formula	case	functional	remark	result
bare Pt(111)	Si atom (in Cl3Si; bonded to 3 Cl, and to Pt of the surface) of the adsorbed product of the step SiCl4 → SiCl3* + Cl*, coverage 0.94 per nm²	r2SCAN+rVV10	the program warned about the relaxation's electronic state; the product may have lower forms	shortest Si-Cl bond distance 2.06 Å; d_max(Si–Cl) 2.07 Å; adsorbate–surface Si–Pt bond length 2.25 Å; height h above the top non-H atom of the adsorbate-free slab 2.4 Å
bare GaAs(110)	Si atom (in Cl5Si2; bonded to 2 Cl and Si, and to As of the surface) of reacted Si2Cl6 (split into Cl5Si2 (on As) and Cl (on Ga)), coverage 0.74 per nm²	r2SCAN+rVV10	other products may be lower	shortest Si-Cl bond distance 2.04 Å; d_max(Si–Cl) 2.07 Å; Si-Si bond distance 2.37 Å; adsorbate–surface Si–As bond length 2.32 Å; height h above the top non-H atom of the adsorbate-free slab 1.7 Å
hydroxylated wurtzite ZnO(0001) (5.6 bridging OH/nm²)	Si atom (in Cl5Si2; bonded to 2 Cl and Si, and to O of the surface) of reacted Si2Cl6 (split into Cl5Si2 (on O) and Cl (on Zn)), coverage = 0.92/nm2	r2SCAN+rVV10	the slab has an unscreened polarization field; other products may be lower	shortest Si-Cl bond distance 2.05 Å; d_max(Si–Cl) 2.08 Å; Si-Si bond distance 2.34 Å; adsorbate–surface Si–O bond length 1.57 Å; height h above the top non-H atom of the adsorbate-free slab 2.0 Å
hydroxylated (1-102) surface of α-Al2O3 with OH coverages of 4.1 nm⁻² (terminal) and 4.1 nm⁻² (bridging)	Si atom (in Cl3Si; bonded to 3 Cl, and to O of the surface) of reacted SiCl4 (split into Cl3Si (on O) and Cl (on Al)), coverage = 0.82/nm2	r2SCAN+rVV10	other products may be lower	shortest Si-Cl bond distance 2.01 Å; d_max(Si–Cl) 2.05 Å; adsorbate–surface Si–O bond length 1.63 Å; height h above the top non-H atom of the adsorbate-free slab 1.4 Å